Computed values

compound	case	method	remark	shortest bond length between an Br atom of the adsorbate and an Hf atom of the surface [Å]	shortest bond length between an Si atom of the adsorbate and an O atom of the surface [Å]	shortest O-H···Br hydrogen bond length, from surface H to acceptor Br [Å]	maximum change in Br–Si bond length upon adsorption [Å]
amorphous HfO2 bearing 6.7 OH per nm², with adsorbed SiBr4	intact molecule, surface coverage 0.84 nm^-2	r²SCAN+rVV10	one small patch, and a learned potential made the glass; at best metastable, as a reacted form is lower in r2SCAN+rVV10	2.87	1.78	2.31	0.308